According to r²SCAN, substitutional Bi on the Ga site in beta-gallium oxide (Ga sublattice position coordinated by 6 O atoms, mean separation 2.00 Å, total spin magnetization 0 μB (charge state +2), 1 μB (charge state +1)) (remark: this method missed its lab check) has an E(2+/+) - E_VBM of 1.11 eV and an E_CBM - E(2+/+) of 1.91 eV.

According to DD-RSH-CAM, substitutional K on the Zr site in ordered Hf0.5Zr0.5O2 [No. 2] (chemically ordered alloy) has an E(+/0) - E_VBM of 1.70 eV, a donor ionization energy (+/0) of 4.82 eV, an acceptor ionization energy (0/-) of 2.13 eV and an E_CBM - E(0/-) of 4.40 eV.

According to DD-RSH-CAM, substitutional Mo on the Zn site in ordered Mg0.125Zn0.875Se [No. 216] (ordered alloy, Wyckoff position 4b, coordinated by 4 Se at an average distance of 2.47 Å) (remark: less sure for a partly filled d or f shell) has an E(2+/+) - E_VBM of 1.04 eV and an E_CBM - E(2+/+) of 2.17 eV.

According to G₀W₀@r2SCAN + r2SCAN+rVV10 relaxation energies, Pb on Hf's site in 1T-HfS2 [P-3m1] (remark: spin-orbit coupling matters here, and is left out; a charge may not be stable; not converged with the cell's size; not checked against measurements) has an E(-/2-) - E_VBM of 1.03 eV.

At the r²SCAN level, P on Si's site next to S on O's site in alpha-quartz SiO2 [P3221] (in its lowest form at each charge) (remark: the pair may not be bound; one charge would lose its carrier to a band; not checked against measurements) shows an E(2+/+) - E_VBM of -0.60 eV, a pressure coefficient of ε(+2/+1) − EV of 57 meV/GPa and a ∂(E_CBM − ε(+2/+1))/∂P of 36 meV/GPa.

At the r²SCAN level, a N vacancy defect neighboring substitutional Mn on the Ga site in hexagonal gallium nitride (net spin moment: 5 μB for charge 0, 4 μB for charge -1) (remark: this method missed its lab check) shows an acceptor ionization energy (0/-) of 2.31 eV and an E_CBM - E(0/-) of 0.06 eV.

According to HSE, Nb on Sb's site in rhombohedral Sb2Te3 [R-3m] (remark: an unsure finite-size correction; spin-orbit coupling matters here, and is left out; less sure for a partly filled d or f shell; a charge may not be stable; this method missed its lab check) has an E(2+/+) - E_VBM of 0.04 eV, an E_CBM - E(2+/+) of 0.43 eV, an E(+/0) - E_VBM of 0.11 eV and a donor ionization energy (+/0) of 0.37 eV.

At the r²SCAN level, substitutional B on the Si site neighboring substitutional Al on the Si site in 4H-silicon carbide (energetically preferred configuration in each charge state) (remark: not checked against measurements) shows an acceptor ionization energy (0/-) of 0.29 eV, a pressure coefficient of ε(0/-1) − EV of 6 meV/GPa and a ∂(E_CBM − ε(0/-1))/∂P of -4 meV/GPa.

According to HSE, substitutional Y on the Hf site neighboring substitutional N on the O site in ferroelectric orthorhombic hafnium oxide (energetically preferred configuration in each charge state) (remark: not checked against measurements) has an E(2+/+) - E_VBM of 1.79 eV, a pressure coefficient of ε(+2/+1) − EV of -2 meV/GPa and a ∂(E_CBM − ε(+2/+1))/∂P of 11 meV/GPa.

At the DD-RSH-CAM level, interstitial Ta in Dy2O3 [Ia-3] (remark: a lower state may be missing; spin-orbit coupling matters here, and is left out; a charge may not be stable; less sure for a partly filled d or f shell; the host's gap may be too wide; this method missed its lab check) shows an acceptor ionization energy (0/-) of 6.10 eV and an E_CBM - E(0/-) of 0.62 eV.

At the PBEsol on r2SCAN geometries level, interstitially incorporated Sb in amorphous Si3N4 (average of the lowest-energy sites of the cells) (remark: not checked against measurements; a learned potential made the glass; the guest binds to a flaw of the glass in some cells; this method may prefer other sites) shows an E(+/-) - E_VBM of 1.55 eV.

According to DD-RSH-CAM, substitutional W on the Cd site in ordered Mg0.75Cd0.25Te [No. 215] (chemically ordered alloy) (remark: spin-orbit coupling matters here, and is left out; less sure for a partly filled d or f shell) has an E(2+/+) - E_VBM of 0.96 eV, an E_CBM - E(2+/+) of 2.39 eV, an E(+/0) - E_VBM of 1.60 eV, a donor ionization energy (+/0) of 1.76 eV, an acceptor ionization energy (0/-) of 2.84 eV and an E_CBM - E(0/-) of 0.52 eV.

According to r2SCAN with HSE06 band edges, Mo in an interstitial position in ordered Ga0.25Al0.75P [No. 215] (chemically ordered alloy) (remark: a lower state may be missing; less sure for a partly filled d or f shell; a charge may not be stable; an unsure finite-size correction) has an E(3+/2+) - E_VBM of 0.05 eV and an E_CBM - E(3+/2+) of 2.25 eV.

At the G₀W₀@r2SCAN + r2SCAN+rVV10 relaxation energies level, substitutional Re on the Al site in ordered AlSb0.5As0.5 [No. 115] (chemically ordered alloy) (remark: spin-orbit coupling matters here, and is left out; less sure for a partly filled d or f shell; not converged with the cell's size; not checked against measurements) shows an E(+/0) - E_VBM of 0.64 eV.

According to r²SCAN, interstitial O in amorphous In2O3 (at a site where it rests at charge 0 as a peroxide ion, with O bonded to In at 2.15 Å, In at 2.40 Å, and O bonded to In at 2.20 Å, In at 2.23 Å, In at 2.26 Å) (remark: a learned potential made the glass; not checked against measurements, and a related check on crystals missed; one site in one model) has an E(0/2-) - E_VBM of 0.33 eV.

According to rev-vdW-DF2, Cl adsorbed on free-standing single-layer SnO (remark: such values missed their lab check) has an E(+/-) - E_VBM of 1.01 eV, an E_CBM - E(+/-) of 2.04 eV and a defect level ε(+1/-1) with respect to the vacuum level of -4.57 eV.